Simulation summary

hybrid DFT (HSE06) predicts that alpha-Zn3P2 (P42/nmc) (-2% biaxial strain in the (001) plane) has a theoretical band gap E_g of 1.1 eV. Measurements on unstrained Zn3P2 (P42/nmc) find a band gap of 1.5 eV. DFT-PBEsol gives CrPt (Pmma, no. 51) (-3% equibiaxial strain in (001)) a density of electronic states g(E) within roughly 0.4 eV on either side of the Fermi level of 0.782 states/eV per atom, a largest single-site spin moment (m_max) of 1.104 μB, an E_strain of 41.55 meV/atom and a direction-averaged in-plane stress σ_ip (positive for tension) of -17.73 GPa. Experimentally, unstrained CrPt (P4/mmm) has an ordered moment of 2.2 μB (for Cr, neutron diffraction). HSE12s gives NbMoAs4 (P2/m) (+0.75% shear strain between [010] and [001]) a density of electronic states g(E) within roughly 0.4 eV on either side of the Fermi level of 0.250 states/eV per atom, an E_strain of 0.382 meV/atom and a shear stress τ of 0.957 GPa. PBEsol+DMFT gives Hf2VS6 (R-3, no. 148) (P = 2 GPa) a maximum long-time d-shell magnetic moment in the paramagnetic phase of 1.018 μB, a max. instantaneous d moment of 1.908 μB and a mass enhancement m*/m of 1.887. PBEsol+SOC gives H4PdO2I2 (Pmna) (at 2.5 GPa) a theoretical band gap E_g of 0.3 eV. PBEsol+SOC predicts that Pt3Ni4Cu (I4/mmm, no. 139) (P = 15 GPa) (remark: doubtful) has a theoretical band gap E_g of 0.0 eV. DFT-PBEsol gives LuNi2TaO6 (R3, no. 146) a magnetic moment of 0.0 μB/atom. DFT (r2SCAN) predicts that AgRbLi2Te2 (P4mm, no. 99) has a c11 of 44.59 GPa, a c12 of 0.06 GPa, a c13 of 13.05 GPa, a c33 of 32.81 GPa and a c44 of -5.19 GPa. DFT (r2SCAN) predicts that La6As2SbBi3 (C2/m, no. 12) (-1% equibiaxial strain in (010)) has a unit-cell parameter a of 19.80 Å, a b-axis length of 4.611 Å, a unit-cell parameter c of 9.103 Å, a ρ of 7.117 g/cc, an average nearest-neighbor distance of 3.159 Å and a shortest Bi nearest-neighbour distance of 3.237 Å. DFT (r2SCAN) gives CuCdGe2As4 (I-4, no. 82) (-1.2% equibiaxial strain in (001)) (remark: doubtful: the average over energy may be far from the value at the Fermi level itself, and can even change the other way) a density of electronic states g(E) within roughly 0.2 eV on either side of the Fermi level of 0.442 states/eV per atom. DFT (r2SCAN) gives Hf3V4N7 (C2/m) a density of electronic states g(E) within roughly 0.4 eV on either side of the Fermi level of 0.289 states/eV per atom, a Hill shear modulus of 146.9 GPa, an E_Hill of 370.6 GPa, a Voigt-Reuss-Hill Poisson ratio ν_VRH of 0.261, an aggregate compressional wave velocity V_P of 6.834 km/s and a transverse acoustic velocity v_T in polycrystalline form of 3.884 km/s. CHGNet 0.3.0 (machine-learned potential) gives Hf4GaO8 (F-43m, no. 216) (-1% equibiaxial strain in (001)) an atomic volume of 15 Å^3/atom. PBEsol+SOC gives FeNi2Ga (P4/mmm, no. 123) a density of electronic states g(E) within roughly 0.2 eV on either side of the Fermi level of 0.914 states/eV per atom, a largest single-site spin moment (m_max) of 2.396 μB and a maximum absolute site-resolved orbital moment m_orb of 0.086 μB. BEEF-vdW gives TaSn3SSe7 (P3m1) (-0.5% biaxial strain in the (0001) plane) an atomic volume of 28 Å^3/atom. SevenNet-l3i5 (machine-learned potential) predicts that Mo2Ga2C (P6_3/mmc, no. 194) (uniaxially strained by -1.6% along [0001]) has an E_strain of 2.213 meV/atom and a uniaxial normal stress (compression negative) of -3.046 GPa. PET-OMat-S (machine-learned potential) predicts that CdZn4S2Se3 (R3m, no. 160) (-1.2% equibiaxial strain in (0001)) has an atomic volume of 23 Å^3/atom. DFT-PBEsol predicts that NbPd2Al (P6_3/mmc, no. 194) has an E_f of -0.5 eV/atom. rSCAN predicts that LiNbRhGa (F-43m) has a harmonic mean of the directional hole effective masses of 0.275 m_0. PBEsol+SOC gives Mg6MnAs2 (P-62m) (+1.5% uniaxial strain along [0001]) a theoretical band gap E_g of 0.0 eV. r2SCAN+D4 gives MgCdSe2 (P4/mmm, no. 123) a density of electronic states g(E) within roughly 0.2 eV on either side of the Fermi level of 0.060 states/eV per atom. DFT (LDA) gives C10H6Cl2N2S2 (P-1, no. 2) (remark: doubtful) a harmonic mean of the directional hole effective masses of 9.257 m_0. DFT-PBEsol predicts that FeAlSn (I4mm, no. 107) (+1.5% equibiaxial strain in (001)) has an out-of-plane strain normal to (001) of -1.747 %. HSEsol predicts that RaAgSF (P4/nmm, no. 129) has a theoretical band gap E_g of 2.1 eV. PBEsol+DMFT gives CoIr2Ge4 (C2/m) a maximum long-time d-shell magnetic moment in the paramagnetic phase of 0.302 μB, a max. instantaneous d moment of 1.379 μB and a mass enhancement m*/m of 1.347.